PBE0-D3(BJ)/SMD//B3LYP-D4 predicts that Ga-P bond breaking by H3PO4(aq) in GaP modeled as a Ga(OH)2(H2O)-PH2 cluster (6 further explicit waters, etchant at 1 mol/L, a path on which the metal first binds the new group) (remark: this method missed its lab check; in ωB97M-V/SMD it lies below a neighboring minimum, so is no barrier from that side; includes the metal's uptake of water; the metal may hold too few waters) has a Gibbs energy of the third transition state relative to the separated reactants (Ga-P breaks, 25 °C) of -11.6 kJ/mol. PBE0-D3(BJ)/SMD//B3LYP-D4 gives the reaction of Si(OH)3–GeH3 (model compound for SiGe) with HF and the H3O⁺ ion that cleaves the Si–Ge linkage in water (3 further explicit waters, etchant at 1 mol/L, its parts already together, associative path) (remark: this method missed its lab check; in ωB97M-V/SMD it lies below a neighboring minimum, so is no barrier from that side) a Gibbs energy of the third transition state relative to the separated reactants (2 H transfers, 25 °C) of 60.6 kJ/mol. ωB97M-V/SMD//B3LYP-D4 gives Ga–P bond oxidation in GaCl2(H2O)-PH2 (GaP cluster model) by aqueous H2O2 (3 further explicit waters, etchant at 1 mol/L, multistep oxidation) (remark: this method missed its lab check; probably too high, as this functional overestimates saddles with a long O-O bond; includes the metal's uptake of water; the metal may hold too few waters) a Gibbs energy of the third transition state relative to the separated reactants (P-O forms, Ga-P breaks, O-O breaks and H transfer, 25 °C) of 101.2 kJ/mol. LC-ωPBE-D3(BJ)/SMD//B3LYP-D4 predicts that the aqueous cleavage of the Si-N bond of Si(OSi(OH)3)(OH)2-NHSiH3 (a cluster model of nitride with silica on it) by F⁻ with NH4⁺ (3 further explicit waters, etchant at 1 mol/L, its parts already together, associative path) (remark: this method missed its lab check; in ωB97M-V/SMD it lies below a neighboring minimum, so is no barrier from that side) has a Gibbs energy of the third transition state relative to the separated reactants (H transfer, 25 °C) of 26.3 kJ/mol and a Gibbs energy of the fourth transition state relative to the separated reactants (Si-N breaks, 25 °C) of 34.7 kJ/mol.